Rb2CaZn2SeS3 (Cm, no. 8)
functional: r2SCAN
GH: 19.20 GPa
E_VRH: 47.98 GPa
mixing energy relative to Rb2CaZn2Se4 and Rb2CaZn2S4 in the C2/m structure: -1.024 meV atom⁻¹
VRH Poisson's ratio: 0.249
longitudinal sound speed in the polycrystalline material: 3.949 km s⁻¹
transverse sound velocity vt of the polycrystalline aggregate: 2.281 km s⁻¹

Mn2Fe2Co (Fmmm, no. 69)
functional: MEAM (force field)
GH: 54.44 GPa
E_VRH: 147.3 GPa
VRH Poisson's ratio: 0.352
longitudinal sound speed in the polycrystalline material: 5.483 km s⁻¹
transverse sound velocity vt of the polycrystalline aggregate: 2.617 km s⁻¹
Debye temperature derived from elastic moduli: 385.8 K